DFT results

[r2SCAN+rVV10] tetragonal GeMoO4 [I41md], Vac_Mo^0, supercell size: 24 atoms, reference: pure elements (remark: doubtful: it includes the strain energy of another functional's geometry): defect formation energy = 5.2 eV
[r²SCAN] tetragonal AgCoCu5 [I4mm], Vac_Ag^0, supercell size: 35 atoms, reference: pure elements (remark: doubtful: the cells may be in different spin or electronic states, so their differences needn't come from the stated change): defect formation energy = -0.1 eV
[r²SCAN] trigonal AuBiCuIn [P3m1], Vac_Cu^0, supercell size: 36 atoms, reference: pure elements: defect formation energy = 0.1 eV
[HSE] rhombohedral Ba2GaGePt6 [R-3m], Ga_Pt^0, supercell size: 30 atoms, reference: pure elements (remark: doubtful: it includes the strain energy of another functional's geometry): defect formation energy = 0.5 eV